Calculated properties

Task: estimate the PBEsol on HSE06 geometries result for an interstitial H atom adjacent to In incorporated on the Hf sublattice (H(i)–In(Hf)) in monoclinic HfO2 (charge -1, spin 1/2, about C1 symmetry, nucleus: O with 4 Hf at 2.12 to 2.28 Å, 2.14 Å from the atom with the most spin) (remark: this charge is never the stable one).
Answer: isotropic ¹⁷O hyperfine coupling a -0.32 MHz, axial ¹⁷O hyperfine coupling b (A∥ = a + 2b) -5.98 MHz and net spin on the atom (in its Voronoi cell) 0.076 electrons